* free pair of neutral nickel and mercury atoms, lowest state found, head-on (180° c.m. scattering), c.m. energies: scalar-relativistic MP2 (remark: not checked against measurements; far from CCSD(T), as second order isn't enough) r_min(E = 1 eV) 2.019 Å